Task: estimate the PBEsol on r²SCAN+rVV10 geometries result for an isolated slab with 4 metal-atom layers built from bulk antipolar Pbca HfO<sub>2</sub> in the (010) orientation (Miller indices referred to a 10.0 × 5.2 × 5.0 Å cell, clean surface) (remark: not checked against measurements).
Answer: energy of the uncleaved crystal above the bulk monoclinic phase (space group P21/c) 42.3 meV per cation

Q: What does LDA on r²SCAN+rVV10 geometries give for a Pca2_1 ZrO<sub>2</sub> (011) slab in vacuum (8 cation layers) (polar axis c, with 1 × (O²⁻ added on the positive face and O²⁻ taken off on the negative face) per 38 Å² cell) (remark: not checked against measurements)?
A: The energy of the uncleaved crystal above the bulk monoclinic phase (space group P21/c) is 40.1 meV per cation.